Computed values

ordered RbLiCdSe0.5S1.5 (space group C2, #5) by hybrid DFT (HSE06) (remark: doubtful: it includes the strain energy of another functional's geometry) => energy of mixing from RbLiCdS2 and RbLiCdSe2 in the I-4m2 structure 2.484 meV/atom